DFT results

monoclinic Ni$_5$Ge [C2/m, monoclinic], fixed Pd$_5$Ge cell by PBEsol => electronic DOS in a window of about ±0.4 eV centered on the Fermi energy 1.768 states/eV per atom, spin polarization near E$_F$ -32.41 %, highest spin moment of any atom 0.427 Bohr magnetons
Ni2Al3 [I4/mmm], -1.2% uniaxial strain along [100] by MEAM (force field) => cell volume per atom 12.8 Å³/atom
monoclinic Ti$_3$Ni$_2$AgAl$_{15}$ [Cm, monoclinic] by HSE06 => enthalpy of formation -0.17 eV per atom
tetragonal Nb$_5$Ag$_2$ [I4/mmm, tetragonal] by PET-OMat-S (machine-learned potential) (remark: without LO-TO splitting) => highest Γ-point phonon frequency 213 1/cm
trigonal Au$_3$InBi [P3m1, trigonal], +3% (0001) biaxial strain, out-of-plane dimension fixed by LAK => electronic DOS in a window of about ±0.2 eV centered on the Fermi energy 0.331 states/eV per atom
PuCo3 [R-3m] by PBEsol+SOC (remark: doubtful: the run may have ended in a false, metastable or unconverged electronic or spin state) => electronic DOS in a window of about ±0.4 eV centered on the Fermi energy 2.527 states/eV per atom, highest spin moment of any atom 0.081 Bohr magnetons, maximum absolute site-resolved orbital moment m$_{orb}$ 0.065 Bohr magnetons
Ni10SnSiSe4 [Cmmm], -2.4% uniaxial strain along [001], other dimensions held by r²SCAN+rVV10 => calculated bandgap 0.00 eV
Sn3P2Se6 [P-3] by LAK (remark: doubtful: the gap is so narrow that the bands may be inverted) => directionally averaged hole effective mass (harmonic mean) 0.214 m₀